DFT results

a-SiO2 slab with 4.1 surface OH per nm², reaction O-H* + Ru(C6H6)(chd) → O-Ru(C6H6)(chd·H)* (Ru(C6H6)(chd) = (benzene)(1,3-cyclohexadiene)ruthenium), surface cell area 1.45 nm² | optB88-vdW//r2SCAN+rVV10 (remark: r2SCAN+rVV10 missed its lab check on barriers; a lower path may exist; one patch of a glass that a learned potential made; the slab has a lower form) | activation energy from the adsorbed state: 0.76 eV | transition-state energy relative to the separated reactants: -0.52 eV
2×1-reconstructed Si(100) with OH and H sharing each dimer and no alternation of the OH side along the row, reaction O-H* + MoO2Cl2 → O-MoO2Cl* + HCl (first ligand exchange), 1.18 nm² supercell | HSE06-D3(BJ)//r2SCAN+rVV10 with a CCSD(T) cluster correction (remark: r2SCAN+rVV10 missed its lab check on barriers) | activation barrier relative to the adsorbed state: 0.70 eV | ΔE‡_rev (adsorbed products): 0.19 eV | overall barrier height, largest energy difference between any state and a later, higher one, counting desorption: 0.70 eV